Computed values

compound & case & method & remark & result \\
\hline
amorphous InGaZnO₄ (a-InGaZnO₄) & O atom (bonded to 3 In; 2.90 Å from the defect) at an O vacancy holding one H (charge -1; as H on metal; the missing O was bonded to 3 In and 1 Zn; nearest metals In at 1.7 Å, Zn at 1.7 Å, In at 2.1 Å, In at 2.5 Å and Ga at 3.6 Å) & LAK on r2SCAN geometries & such values missed their lab check; a learned potential made the glass; it may ionize in a larger cell; metals trap two of the electrons, and in HSE06 such forms are almost never as stable as charge +1 & nuclear quadrupole coupling constant C_Q of ¹⁷O 4.29 MHz \\
a-In–Ga–Zn–O with cation ratio In:Ga:Zn = 2:3:1 & O atom (bonded to 1 In and 2 Ga; 2.97 Å from the defect) at an O vacancy with one H 2.5 Å away (charge -1; as H on metal; the missing O was bonded to 2 Ga and 1 Zn; the metals nearest to the vacant site are Ga at 1.4 Å, Zn at 1.6 Å, Ga at 2.9 Å, Ga at 3.4 Å and Zn at 3.4 Å) & DFT (r2SCAN) & such values missed their lab check; a learned potential made the glass; metals trap two of the electrons, and in HSE06 such forms are almost never as stable as charge +1 & nuclear quadrupole coupling constant C_Q of ¹⁷O 5.36 MHz; EFG asymmetry parameter η 0.61 \\